{"compound": "dissociation of gaseous CHFI⁺ into CHF and I⁺", "method": "ωB97M-V//ωB97X-D3(BJ)", "remark": "not checked against measurements", "E_diss at 0 K [eV]": 4.24}
{"compound": "dissociation of gaseous TiCl2(OH)2⁺ into TiCl(OH)2 and Cl⁺", "method": "ωB97M-V//ωB97X-D3(BJ)", "remark": "not checked against measurements", "E_diss at 0 K [eV]": 6.31}
{"compound": "gas-phase dissociation AlMe(OMe)⁺ → Al(OMe) + CH3⁺", "method": "ωB97M-V//ωB97X-D3(BJ)", "remark": "not checked against measurements", "E_diss at 0 K [eV]": 4.72}
{"compound": "the gas-phase dissociation SnBr2I⁻ → SnBr2 + I⁻", "method": "ωB97M-V//ωB97X-D3(BJ)", "remark": "not checked against measurements", "E_diss at 0 K [eV]": 1.84}
{"compound": "the gas-phase dissociation AlMe2(OiPr)⁺ → AlMe2⁺ + OiPr", "method": "ωB97M-V//ωB97X-D3(BJ)", "remark": "not checked against measurements", "E_diss at 0 K [eV]": 2.17}
{"compound": "gas-phase dissociation TaF5(SMe2)⁺ (in loosely held pieces) → TaF5 + Me2S⁺", "method": "ωB97M-V//ωB97X-D3(BJ)", "remark": "not checked against measurements", "E_diss at 0 K [eV]": 0.34}
{"compound": "ReO3 + NH2⁺ product channel in the gas-phase dissociation of ReO3(NH2)⁺", "method": "ωB97M-V//ωB97X-D3(BJ)", "remark": "not checked against measurements", "E_diss at 0 K [eV]": 4.16}
{"compound": "gas-phase cleavage of the parent ion MgFCl⁺ into the fragment ion MgF⁺ and atomic Cl", "method": "ωB97M-V//ωB97X-D3(BJ)", "remark": "not checked against measurements", "E_diss at 0 K [eV]": 1.05}
{"compound": "dissociation of gaseous P(CF3)3⁻ into P(CF3)2⁻ and CF3", "method": "ωB97M-V//ωB97X-D3(BJ)", "remark": "not checked against measurements", "E_diss at 0 K [eV]": 0.85}
{"compound": "the gas-phase dissociation MoF3Cl⁻ → MoF2Cl⁻ + F", "method": "ωB97M-V//ωB97X-D3(BJ)", "remark": "not checked against measurements", "E_diss at 0 K [eV]": 5.36}
{"compound": "gas-phase cleavage of the parent ion SiCl2(OSiH3)⁺ into the fragment ion SiCl(OSiH3)⁺ and atomic Cl", "method": "ωB97M-V//ωB97X-D3(BJ)", "remark": "not checked against measurements", "E_diss at 0 K [eV]": 4.59}
{"compound": "gas-phase cleavage of the parent ion SiHClI⁺ into the fragment ion SiClI⁺ and atomic H", "method": "ωB97M-V//ωB97X-D3(BJ)", "remark": "not checked against measurements", "E_diss at 0 K [eV]": 3.56}
{"compound": "gas-phase dissociation IrMe3⁻ → IrMe2 + CH3⁻", "method": "ωB97M-V//ωB97X-D3(BJ)", "remark": "not checked against measurements", "E_diss at 0 K [eV]": 3.13}
{"compound": "gas-phase cleavage of the parent ion MoO2Br2⁺ into the fragment ion MoO2Br⁺ and atomic Br", "method": "ωB97M-V//ωB97X-D3(BJ)", "remark": "not checked against measurements", "E_diss at 0 K [eV]": 1.73}
{"compound": "NCO⁻ loss from SeH(NCO)⁻ to form SeH in the gas phase", "method": "ωB97M-V//ωB97X-D3(BJ)", "remark": "not checked against measurements", "E_diss at 0 K [eV]": 0.49}
{"compound": "unimolecular decomposition HfClBr⁻ → Cl⁻ + HfBr in vacuum", "method": "ωB97M-V//ωB97X-D3(BJ)", "remark": "not checked against measurements", "E_diss at 0 K [eV]": 3.02}
{"compound": "dissociation of gaseous MoO2(OH)2⁻ into MoO2(OH)⁻ and OH", "method": "ωB97M-V//ωB97X-D3(BJ)", "remark": "not checked against measurements", "E_diss at 0 K [eV]": 4.14}
{"compound": "gas-phase dissociation GeMe2Et⁻ → GeMe2⁻ + C2H5", "method": "ωB97M-V//ωB97X-D3(BJ)", "remark": "not checked against measurements", "E_diss at 0 K [eV]": 2.63}
{"compound": "gas-phase dissociation Nb(NMe2)⁺ → Nb + NMe2⁺", "method": "ωB97M-V//ωB97X-D3(BJ)", "remark": "not checked against measurements; a ground state's spin is unsure; the ion is taken intact, though it has a lower isomer", "E_diss at 0 K [eV]": 6.22}
{"compound": "gas-phase dissociation IrCp(CO)(NH3)⁻ (in loosely held pieces) → IrCp(CO)⁻ + NH3", "method": "ωB97M-V//ωB97X-D3(BJ)", "remark": "not checked against measurements", "E_diss at 0 K [eV]": 0.32}
{"compound": "the gas-phase dissociation Ni(CO)2(PMe3)⁺ → Ni(CO)(PMe3)⁺ + CO", "method": "ωB97M-V//ωB97X-D3(BJ)", "remark": "not checked against measurements; far from the other functionals; the double hybrid and the other functionals disagree", "E_diss at 0 K [eV]": 0.83}
{"compound": "unimolecular decomposition SnF2I⁻ → I⁻ + SnF2 in vacuum", "method": "ωB97M-V//ωB97X-D3(BJ)", "remark": "not checked against measurements", "E_diss at 0 K [eV]": 1.54}
{"compound": "gas-phase dissociation W(NtBu)2⁻ → W(NtBu)⁻ + NtBu", "method": "ωB97M-V//ωB97X-D3(BJ)", "remark": "not checked against measurements", "E_diss at 0 K [eV]": 5.94}
{"compound": "gas-phase dissociation Ta(NtBu)(NEtMe)⁺ (rearranged) → Ta(NtBu) + NEtMe⁺ (rearranged)", "method": "ωB97M-V//ωB97X-D3(BJ)", "remark": "not checked against measurements", "E_diss at 0 K [eV]": 2.98}
{"compound": "dissociation of gaseous SnFBr2⁺ into SnFBr and Br⁺", "method": "ωB97M-V//ωB97X-D3(BJ)", "remark": "not checked against measurements", "E_diss at 0 K [eV]": 4.23}
{"compound": "gas-phase dissociation SiHMe2Cl⁻ → SiHMeCl + CH3⁻", "method": "ωB97M-V//ωB97X-D3(BJ)", "remark": "not checked against measurements; the ion is at best metastable", "E_diss at 0 K [eV]": 3.16}
{"compound": "gas-phase dissociation GeF4(NCMe)⁺ (in loosely held pieces) → GeF3(NCMe)⁺ + F", "system": "NCMe: acetonitrile", "method": "ωB97M-V//ωB97X-D3(BJ)", "remark": "not checked against measurements", "E_diss at 0 K [eV]": 0.15}
{"compound": "the gas-phase dissociation CH2OH⁻ → CH2⁻ + OH", "system": "parent molecule: hydroxymethyl radical", "method": "ωB97M-V//ωB97X-D3(BJ)", "remark": "not checked against measurements; the ion is at best metastable", "E_diss at 0 K [eV]": 3.69}
{"compound": "gas-phase dissociation TiCl2(OtBu)⁻ → TiCl(OtBu) + Cl⁻", "method": "ωB97M-V//ωB97X-D3(BJ)", "remark": "not checked against measurements", "E_diss at 0 K [eV]": 2.51}
{"compound": "gas-phase dissociation Hacnac⁺ → CH3C(O)CHC(CH3)NH + CH3⁺", "system": "parent molecule: 4-methylamino-3-penten-2-one", "method": "ωB97M-V//ωB97X-D3(BJ)", "remark": "not checked against measurements", "E_diss at 0 K [eV]": 5.51}
{"compound": "gas-phase cleavage of the parent ion ZrOCl⁺ into the fragment ion ZrO⁺ and atomic Cl", "method": "ωB97M-V//ωB97X-D3(BJ)", "remark": "not checked against measurements", "E_diss at 0 K [eV]": 4.36}
{"compound": "gas-phase dissociation SiH(OEt)⁻ → Si(OEt) + H⁻", "method": "ωB97M-V//ωB97X-D3(BJ)", "remark": "not checked against measurements", "E_diss at 0 K [eV]": 2.72}